r2SCAN+rVV10 run on bare (111) face of copper, reaction Hf(MeCp)2Me(OMe) → Hf(MeCp)2(OMe)* + Me* (Hf(MeCp)2Me(OMe) = methoxo(methyl)bis(methylcyclopentadienyl)hafnium) at a full inhibitor layer of butanethiol (bound by BuSH → C4H9S* + ½ H2; 6.1 per nm²), slab cell with a surface area of 1.48 nm² (remark: not checked against measurements; a product has no bond to the surface, and might desorb; a surface atom is drawn up, over an unknown barrier) finished: ΔE_rxn (separated reactants → adsorbed products) = 2.42 eV
PBEsol run on Si surface vacancy on CuAl2-structured Hf2Si(211) with mixed Hf–Si termination, ideal surface with the energetically preferred termination (remark: not checked against measurements; this ideal face wouldn't be stable in equilibrium) finished: E_f^eff at 300 °C (relative to stoichiometric bulk) = 0.82 eV